PBEsol gives the band of the Hf-O stretch of O bonded to two Al and Hf (mixed with the Al-O stretch of O bonded to two Al and Hf; one mode per cell) at the reacting site after the step O-H* + HfI4 → O-HfI3* + HI on hydroxylated α-Al2O3(0001) (15.3 bridging OH/nm²) (1.4 nm² supercell) (remark: not checked against measurements; the product may have lower forms) an infrared intensity (per cell, field normal to the surface) of 100 km/mol.

r2SCAN with a full core hole predicts that an O atom (neighbours In at 2.07 Å (which has 5 O), In at 2.08 Å (5 O), In at 2.17 Å (6 O); 2.62 Å from the defect) at an O vacancy (charge 0; the missing O was bonded to 3 In and 1 Zn; nearest metals In at 2.1 Å, In at 2.1 Å, Zn at 2.6 Å, In at 2.9 Å and Zn at 3.7 Å) in amorphous In-Ga-Zn oxide (In:Ga:Zn = 10:1:1) (remark: such values missed their lab check; a learned potential made the glass) has a shift of the onset of the O K-edge absorption (relative to the same atom without the defect) of -0.64 eV and a shift of the centroid of the O K-edge absorption (relative to the same atom without the defect) of -0.09 eV.

HSE06 on r2SCAN+rVV10 geometries gives Zn-Hf co-doped h-BN-like AlN (8.33% Zn, 8.33% Hf of cation sites), constrained to be planar (epitaxially strained to the (0001) plane of the wurtzite phase at -2% biaxial strain, single Al40Zn4Hf4N48 SQS) (remark: this method missed its lab check) a calculated band gap (counting any defect levels) of 3.29 eV.

binary-encounter-Bethe (BEB) theory on G0W0 levels//ωB97X-D3(BJ) predicts that gaseous Hf(EtCp)(NMe2)2 (name: bis(dimethylamido)(ethylcyclopentadienyl)hafnium) (remark: not checked against measurements) has a peak total electron-impact ionization cross section of 42.0 Å² and an electron energy at the peak of the ionization cross section of 70 eV.

r2SCAN on r2SCAN+rVV10 geometries gives intact adsorbed AlMe3 on bare GaN(10-10) (coverage 1.01 per nm²) (remark: partly dissociated, with a bond stretched by over 18%; at best metastable, as a reacted form is lower) a shift of the vacuum level by the adsorbate (relative to the adsorbate-free surface) of -0.20 eV.

ωB97M-V/C-PCM//B3LYP-D4 predicts that Si-Br bond scission by HF in the halogen-etched Si model cluster Si(SiH3)3-Br in water (6 additional explicit H₂O, etchant at 1 mol L⁻¹, associative reaction path) (remark: this method missed its lab check; no saddle was found, so a constrained structure stands in for it) has a Gibbs energy of the first transition state relative to the separated reactants (Si-F forms, 25 °C) of 46.6 kJ/mol.

r2SCAN gives a Zn atom (bonded to 5 O; to 4 O without the defect; 2.34 Å from the defect) at interstitial H (charge +1; as a hydroxyl; nearest metals Zn at 2.3 Å, Zn at 2.5 Å, In at 2.7 Å, In at 2.7 Å and In at 2.7 Å) in amorphous In-Zn oxide (In:Zn = 1:2) (remark: not checked against measurements; a learned potential made the glass; without the cell's charged background, about 0.2 eV higher per unit of positive charge; with the core hole its sign may differ) an initial-state Zn 1s binding-energy shift (relative to its element's mean in the defect-free film) of -0.01 eV and an initial-state Zn 1s binding-energy shift (relative to the same atom without the defect) of 0.28 eV.

rev-vdW-DF2 gives the reaction Al(iPr-amd)I* → AlI* + iPr-amd* on Al-terminated Ni2Al3(10-11) (iPr-amd: N,N'-diisopropylacetamidinate) (remark: this method puts whole depositions too far uphill) a reaction energy (each species adsorbed separately) of -0.18 eV.

PBE0-D3(BJ)//ωB97X-D3(BJ) gives the gas-phase ligand exchange Pt(acac)2 + SiH(CH3)3 → PtH(acac) + Si(CH3)3(OC(CH3)(CHC(CH3)(O))) (acac: acetylacetonate) (remark: not checked against measurements) a transition-state enthalpy at 298 K (relative to the separated reactants, singlet path, step 2 of 2) of 50.0 kJ/mol.

LAK on r2SCAN geometries gives AlP (F-43m) with S on 6.25% of the P sites (1.5×10²¹ cm⁻³) (periodic array of neutral dopants, at the undoped r2SCAN lattice, no spin-orbit coupling) (remark: the same calculation in HSE06 missed its lab check) a Fermi level above the valence band edge of 2.914 eV, an optical effective mass of the electrons of 0.481 m_e and a unscreened plasma energy of 2.09 eV.

HSE06 predicts that a defect pair of Zn at the Al position and a missing Al atom in w-AlN (lowest-energy structure taken separately for each charge) (remark: the spin is unsure; not checked against measurements) has a change in formation energy at a hydrostatic volume change of -1.5% (charge 0) of 190 meV, a change in formation energy at a hydrostatic volume change of +1.5% (charge 0) of -201 meV, a change in formation energy at -2% biaxial strain in the (001) plane (charge 0) of 339 meV, a change in formation energy at +2% biaxial strain in the (001) plane (charge 0) of -452 meV, a change in formation energy at -1% strain under uniaxial stress along [100] in the most favourable orientation (charge 0) of 64 meV and a change in formation energy at +1% strain under uniaxial stress along [100] in the most favourable orientation (charge 0) of -79 meV.

r2SCAN ΔSCF on r2SCAN+rVV10 geometries predicts that a Si atom (in Cl5Si2; bonded to 2 Cl and Si, and to O of the surface) of the adsorbed product of the step O-H* + Si2Cl6 → O-Si(SiCl3)Cl2* + HCl (SiCl3 = trichlorosilyl) on hydroxylated wurtzite ZnO(10-10) slab with surface densities of 3.0 terminal OH, 3.0 bridging OH and 3.0 H2O per nm² (surface coverage 0.75 nm⁻²) (remark: not checked against measurements; the product may have lower forms) has a core-level Si 2p3/2 binding-energy shift (relative to Si bonded to 3 Cl and Si in gaseous Si2Cl6) of -2.15 eV, an initial-state part of the Si 2p3/2 shift (relative to Si bonded to 3 Cl and Si in gaseous Si2Cl6) of -1.34 eV and a final-state (screening) part of the Si 2p3/2 shift (relative to Si bonded to 3 Cl and Si in gaseous Si2Cl6) of -0.81 eV.

optB86b-vdW on r2SCAN geometries gives Ir at the B position in ZrB2 in P6/mmm, no. 191 (rich limits from the elemental reference phases or the onset of spontaneous vacancy formation, neglecting secondary compound phases) (remark: not checked against measurements; may not be converged with the cell's size) a solution energy (Zr-rich, Ir from bulk Ir) of 2.99 eV and a solution energy (B-rich, Ir from bulk Ir) of 4.57 eV.

r2SCAN predicts that Zn at the Hf position in ordered Hf0.5Zr0.5O2 in P2_1, no. 4 (alloy with an ordered atomic arrangement) has a distance from the Zn atom to its nearest neighbour, O (charge +2) of 1.94 Å and a displacement of the Zn atom from the lattice site (charge +2) of 0.47 Å.

HSE06 on r2SCAN geometries gives an O atom (bonded to 3 Ga; 2.40 Å from the defect) at an O vacancy holding one H (charge -1; as H on metal; the missing O was bonded to 3 Ga; nearest metals Ga at 1.6 Å, Ga at 1.7 Å, Ga at 2.1 Å, Ga at 3.2 Å and Ga at 3.6 Å) in amorphous gallium-zinc oxide (5:1 Ga:Zn) (remark: such values missed their lab check; a learned potential made the glass; metals trap two of the electrons) a quadrupole coupling C_Q of ¹⁷O of 6.23 MHz.

transition-state theory on PBEsol with r2SCAN+rVV10's prefactor predicts that a single Sn adatom at a close-packed step of Ag(100) (remark: the same calculation in r2SCAN+rVV10 missed its lab check on barriers) has a rate per path of descending the step by a hop (25 °C) of 4.1e-05 s⁻¹, a rate per path of descending the step by a hop (100 °C) of 0.094 s⁻¹, a rate per path of descending the step by a hop (250 °C) of 640 s⁻¹ and a rate per path of descending the step by a hop (400 °C) of 85000 s⁻¹.